[r²SCAN with HSE06 band edges] ReZr on an a-SiO2 substrate (remark: a learned potential made the glass; doubtful): hole barrier height = 5.582 eV
[r²SCAN with hybrid band edges] interface between a-Al0.8Er0.2O1.5 and 4H-SiC (remark: a learned potential made the glass; 4f levels left out): E_v(4H-SiC) - E_v(Al0.8Er0.2O1.5) = 2.636 eV
[r²SCAN with HSE06 band edges] CoLu on an a-ZrO2 substrate (remark: a learned potential made the glass; doubtful): hole barrier height = 4.273 eV
[r²SCAN with HSE06 band edges] largely disordered RuSr on an a-Al2O3 substrate, with 7 interfacial O atoms per nm² (remark: a learned potential made the glass; doubtful): hole barrier height = 5.177 eV
[r²SCAN with HSE06 band edges] largely disordered Tl3Mo on an a-Al2O3 substrate (remark: a learned potential made the glass; doubtful): hole barrier height = 4.518 eV
[r²SCAN with dielectric-dependent hybrid r²SCAN band edges] epitaxial HfO2 on Si(001), with 2 added O atoms (remark: this method failed its lab check): E_v(Si) - E_v(HfO2) = 4.22 eV, IPE threshold = 2.14 eV
[r²SCAN with HSE06 band edges] crystalline Zr3TaC4 on amorphous ZrO2 with 2 O/nm² between them (remark: a learned potential made the glass; doubtful): hole barrier height = 2.972 eV
[r²SCAN with HSE06 band edges] largely disordered NiTa on an a-Al2O3 substrate (remark: a learned potential made the glass; doubtful): hole barrier height = 4.425 eV